formula, symmetry, case, functional, result
cobalt sulfoantimonide (CoSbS), "P2_13, no. 198", Mg at an interstitial site, "the study of a defect (r2SCAN, against HSE06's band edges)", "defect's formation energy in mid-gap, under the growth that favours it 5.88 eV; interstitial's formation energy in mid-gap, from its element 3.01 eV"
Ag2Ga2SeS3, "C2, no. 5", Li replacing Ga, "the study of a defect (r2SCAN, against HSE06's band edges)", "defect's formation energy in mid-gap, under the growth that favours it 1.31 eV; defect's formation energy in mid-gap on its cheapest site, under the growth that favours it 1.31 eV"
AgGaTeS, "Cc, no. 9", Cr replacing Ga, "the study of a defect (r2SCAN+rVV10, against HSE06's band edges)", "defect's formation energy in mid-gap, under the growth that favours it 1.46 eV"
AgGaTeSe, I212121, interstitial Fe, "the study of a defect (r2SCAN+rVV10, against HSE06's band edges)", "defect's formation energy in mid-gap, under the growth that favours it 1.81 eV; interstitial's formation energy in mid-gap, from its element 1.73 eV"
In4AsP3, "P-43m, no. 215", S at an interstitial site, "the study of a defect (r2SCAN+rVV10, against HSE06's band edges)", "defect's formation energy in mid-gap, under the growth that favours it 2.16 eV; interstitial's formation energy in mid-gap, from its element 1.34 eV"
CdAl4Sb4S, "R3m, no. 160", Cd antisite on the Al site, "the study of a defect (r2SCAN, against HSE06's band edges)", "defect's formation energy in mid-gap, under the growth that favours it 0.48 eV"
Bi28Mo2O47, "P1, no. 1", Sn replacing Bi, "the study of a defect (r2SCAN, against HSE06's band edges)", "defect's formation energy in mid-gap, under the growth that favours it 0.80 eV"
SiSeS, "P2_1/c, no. 14", Sc replacing Si, "the study of a defect (r2SCAN+rVV10, against HSE06's band edges)", "defect's formation energy in mid-gap, under the growth that favours it 1.28 eV"
YAl3N4, Cm, Zn on Al's site, "the study of a defect (r2SCAN, against HSE06's band edges)", "defect's formation energy in mid-gap, under the growth that favours it 0.66 eV"
Cd2SnSiAs4, I-4, Na on Cd's site, "the study of a defect (r2SCAN+rVV10, against HSE06's band edges)", "defect's formation energy in mid-gap, under the growth that favours it 0.84 eV"
Sr2Ti3O8, "C2/m, no. 12", Lu replacing Ti, "the study of a defect (r2SCAN, against HSE06's band edges, with one trapped carrier's self-interaction removed)", "defect's formation energy in mid-gap, under the growth that favours it 1.13 eV"
Mg2HgTe3, "Cc, no. 9", Co at an interstitial site, "the study of a defect (r2SCAN+rVV10, against HSE06's band edges)", "defect's formation energy in mid-gap, under the growth that favours it 1.67 eV; interstitial's formation energy in mid-gap, from its element 1.67 eV"
Ag2SnTe2Se, "Cmc2_1, no. 36", Zn at an interstitial site, "the study of a defect (r2SCAN+rVV10, against HSE06's band edges)", "defect's formation energy in mid-gap, under the growth that favours it 1.65 eV; interstitial's formation energy in mid-gap, from its element 0.30 eV"
hexagonal gallium mononitride, -, Ca replacing Ga, "the study of a defect (r2SCAN, against HSE06's band edges, with one trapped carrier's self-interaction removed)", "defect's formation energy in mid-gap, under the growth that favours it 2.35 eV"
LHO pyrochlore, -, Cu at an interstitial site, "the study of a defect (r2SCAN, against HSE06's band edges)", "defect's formation energy in mid-gap, under the growth that favours it 2.50 eV; interstitial's formation energy in mid-gap, from its element 2.50 eV"
Cu2GeO3, Cc, Sc on Ge's site, "the study of a defect (r2SCAN, against HSE06's band edges, with one trapped carrier's self-interaction removed)", "defect's formation energy in mid-gap, under the growth that favours it 0.59 eV"
Cu2In2TeS3, "C2, no. 5", Zn at an interstitial site, "the study of a defect (r2SCAN, against HSE06's band edges)", "defect's formation energy in mid-gap, under the growth that favours it 2.06 eV; interstitial's formation energy in mid-gap, from its element 1.15 eV"
bismuth scandium oxide (BiScO3), "C2/c, no. 15", Co at an interstitial site, "the study of a defect (r2SCAN, against HSE06's band edges)", "defect's formation energy in mid-gap, under the growth that favours it 1.41 eV; interstitial's formation energy in mid-gap, from its element 1.08 eV"
CuIn2AsS2, "I-4m2, no. 119", P at an interstitial site, "the study of a defect (r2SCAN, against HSE06's band edges)", "defect's formation energy in mid-gap, under the growth that favours it 1.89 eV; interstitial's formation energy in mid-gap, from its element 1.75 eV"
calcium ferrite-type strontium indium oxide, -, Fe replacing In, "the study of a defect (r2SCAN, against HSE06's band edges)", "defect's formation energy in mid-gap, under the growth that favours it 0.65 eV"
stannite CuZn2InS4, I-42m, Fe on In's site, "the study of a defect (r2SCAN, against HSE06's band edges)", "defect's formation energy in mid-gap, under the growth that favours it 0.38 eV"
Al2BiP, "I-42d, no. 122", Au replacing Al, "the study of a defect (r2SCAN+rVV10, against HSE06's band edges)", "defect's formation energy in mid-gap, under the growth that favours it 2.93 eV"
HgCd2Te3, "Cc, no. 9", H at an interstitial site, "the study of a defect (r2SCAN+rVV10, against HSE06's band edges)", "defect's formation energy in mid-gap, under the growth that favours it 1.48 eV"
Ag3NSeO3, R3c, Ni on Ag's site, "the study of a defect (r2SCAN, against HSE06's band edges)", "defect's formation energy in mid-gap, under the growth that favours it 1.35 eV"